DFT results

compound; symmetry; case; theory; result; lab value
ordered Sb₂Se₁.₅Te₁.₅; -; two-dimensional structure, +4.5% biaxial strain in its plane; HSE06@PBE; calculated band gap 0.85 eV; -
zinc-blende cadmium(II) selenide; F4̄3m; -; DFT-PBE; "density 5.329 g/cm³; mean distance to the nearest neighbour 2.686 Å; lattice constant a 6.202 Å; mean distance from the Se site to its 4 nearest neighbours 2.686 Å"; density = 5.674 g/cm³ (sphalerite), a = 6.05 Å (β (cubic))